We ran DFT-PBE on the (110) surface of diamond-cubic Ge (Fd-3m) (10.2 Å film, hydrogen-capped) and found that its γ (relative to bulk and molecular H$_{2}$) is 0.332 J/m^2.